First-principles data

Task: estimate the r2SCANh result for InGa15As12P4 (R3m).
Answer: volume 22.3 Å³/atom

Q: What does r2SCAN, against HSE06's band edges give for an O vacancy defect (v_O) in protoenstatite (magnesium metasilicate)?
A: The O vacancy's donor level below the conduction-band bottom is 3.13 eV and the defect's deepest level, from the nearer band edge is 3.13 eV.

Task: estimate the DFT (r2SCAN) result for Mg3Rh3Sn (R-3m).
Answer: shear modulus 68 GPa and Young's modulus 172 GPa

Task: estimate the DFT (r2SCAN) result for the Ir3Ni2Sr (21-31) surface (No. 191) (spin-restricted).
Answer: surface energy 2.00 J/m2

Task: estimate the r2SCAN0 result for CrSc7Y8O24 (No. 2).
Answer: formation energy -3.85 eV/atom

Q: What does hybrid DFT (HSE06) give for ZrHf24Si7O64 (No. 111)?
A: The computed band gap is 6.27 eV.

Q: What does DFT (r2SCAN) give for cubic BAs (F-43m)?
A: The formation energy is -0.10 eV/atom.

Q: What does DFT (r2SCAN) give for the InAuZr6 (221) surface (No. 200)?
A: The surface energy is 1.85 J/m2.

Task: estimate the the study of adsorption in HSE06 (starting from r2SCAN's structures) result for the chalcopyrite zinc silicon arsenide (110) surface (No. 122).
Answer: adsorption energy of CO by HSE06 -0.36 eV

Q: What does r2SCAN+U give for Fe3MnO5 (No. 63)?
A: The density is 5.45 g/cm³ and the energy above competing phases is 52 meV/atom.

Task: estimate the hybrid DFT (HSE06) result for TaLiO2 (No. 194).
Answer: computed least direct gap 2.72 eV and computed band gap with spin-orbit coupling 2.48 eV

Task: estimate the hybrid DFT (HSE06) result for MgZn2S3 (Cmc21).
Answer: volume 20.9 Å³/atom

Q: What does r2SCAN+rVV10 give for Pd4Ag7Au (P-1)?
A: The volume is 16.1 Å³/atom.

Task: estimate the DFT (r2SCAN) result for InPd5As (No. 123).
Answer: shear modulus 59 GPa and Young's modulus 157 GPa

Task: estimate the vdW-DF-cx result for AlGeSe (No. 166).
Answer: computed band gap 0.71 eV

Task: estimate the r2SCAN+rVV10 result for α-PbO2-type germanium dioxide.
Answer: formation energy -1.87 eV/atom
In the lab, GeO2 (phase not stated) shows a formation enthalpy of -580 kJ/mol (298 K).